DFT results

According to r2SCAN+rVV10, SnSSe on SnS$_{2}$ with the Se plane at the interface (Se-Sn-S upward), AbC AbC stacking (atomic planes listed from the bottom, A/B/C for anions, layers strained to share one in-plane unit cell) (remark: not checked against measurements) has a valence band maximum relative to the vacuum above (at Γ) of -6.544 eV, a share of the valence band maximum on layer 1 from the bottom of 0.00 %, a share of the valence band maximum on layer 2 from the bottom of 100 %, a conduction band minimum relative to the vacuum above (at M) of -5.461 eV, a share of the conduction band minimum on layer 1 from the bottom of 88 % and a share of the conduction band minimum on layer 2 from the bottom of 12 %.